crystal, space group, case, method, result, expt.
Ag₃AuLa₄Si₄, "Imm2, orthorhombic", -, r2SCAN meta-GGA, calculated band gap E_g 0.00 eV, -
Co₃Cu₅, "Fmmm, orthorhombic", -, PBEsol+DMFT, calculated band gap E_g 0.00 eV, -
PtRhV₂, "Cmmm, orthorhombic", "neutral platinum on the rhodium site, 32 atoms per supercell", DFT (PBEsol), density of states within about 0.4 eV of the Fermi energy 0.866 states/eV per atom, -
Pb₇Se₈Sn, "P1̄, triclinic", "neutral lead monovacancy (site 2 of 4), 32 atoms per supercell", evGW@r2SCAN, calculated largest energy gap near the Fermi level 0.727 eV; calculated energy of the lowest unoccupied state relative to the highest occupied state 0.727 eV, -
ferroelectric LiNbO3, R3c, -, r2SCAN meta-GGA, unit cell dimension a 5.131 angstrom; lattice parameter c 13.88 angstrom, "a = 5.15, c = 13.86 Å (hexagonal, single crystal)"
CaSr₅Zn₆ (010) surface, "Cmmm, orthorhombic", film thickness 8.0 Å, DFT (PBEsol), work function φ 2.76 eV, -
BrK₃O (100) surface, "P4/mbm, tetragonal", film thickness 10.9 Å, mBEEF, calculated E_g (direct) 0.849 eV, -
Ag₈Rh (110) surface, "I4/mmm, tetragonal", film thickness 12.0 Å, DFT (PBEsol), surface energy per unit area 1.12 J m⁻², -
CrFeNi₁₄, "P4/mmm, tetragonal", "substitutional gold impurity at the nickel site (site 1 of 5), 1/28 substitution", r2SCAN+rVV10, substitution energy 0.50 eV, -
CHf₂N₂Nb₂ (100) surface, "Imm2, orthorhombic", film thickness 11.0 Å, HSE06 hybrid DFT, calculated band gap E_g 0.00 eV, -
C₄MoTi₄, "I4/m, tetragonal", -, DFT (PBEsol), density of states within about 0.4 eV of the Fermi energy 0.445 states/eV per atom, -
In₈SSe₄Te₃, "P3m1, trigonal", "substitutional phosphorus impurity at the selenium site (site 3 of 4), 1/12 substitution", r2SCAN+D3(BJ), substitution energy 1.76 eV, -